optB88-vdW//rev-vdW-DF2 predicts that BF3(a) → BF2(a) + F(a) on the Mo(111) facet (remark: not checked against measurements) has a reaction energy (each species adsorbed separately) of 0.18 eV.
rev-vdW-DF2 gives the band of the skeletal bend at N bonded to two C and Hf (mixed with the torsion of CH3 bonded to C; skeletal bend at Hf bonded to Ge and three N; the 3rd highest in wavenumber of 3 such; one mode per cell) at the reacting site after the step Ge-H* + Hf(NEtMe)4 → Ge-Hf(NEtMe)3* + HNEtMe on Ge(100)-(2×1)-H phase with all dimers doubly occupied as H–Ge–Ge–H (1.3 nm² cell) (remark: not checked against measurements; the product may have lower forms) an infrared intensity (per cell, field normal to the surface) of 0.8 km/mol.
r²SCAN+rVV10 predicts that zinc blende GaN doped with 8.33% B on the cation sites (stress-free, one quasi-random Ga44B4N48 cell) (remark: not checked against measurements) has an energy relative to the wurtzite phase of 10.9 meV per formula unit.
r2SCAN predicts that a substitutional Cd impurity at the In site in cubic diindium trioxide (charge -1, on the In site with 6 O at 2.13 to 2.23 Å, atom: In with 6 O at 2.14 to 2.20 Å, 3.4 Å from the defect) has a Bader charge of In (ground state) of 1.94 e and a change in the Bader charge of In (from the perfect crystal) of 0.00 e.